Calculated properties

With r2SCAN on r2SCAN+rVV10 geometries, we obtain for the adsorbed product of the step O-H* + SiMe3(NEt2) → O-SiMe2(NEt2)* + CH4 on a-SiO2 (4.1 OH/nm²) (surface coverage 0.69 nm⁻²) (remark: one small patch, and a learned potential made the glass; the surface is metastable, as it has a lower form; the product may have lower forms) a vacuum-level shift upon adsorption (vs. the adsorbate-free surface) of -0.37 eV.